Computed values

When HgO(20-21) surface (space group P3_221) (outermost layer O, subsurface a half layer of Hg and Hg, from the bulk band edges) is calculated with HSE06, the E_vac − E_VBM is 6.97 eV.
We ran r2SCAN on Mg7CuO8(101) surface (space group P4/mmm) (outermost layer Mg2O2, subsurface CuMgO2) and found that its work function is 3.58 eV.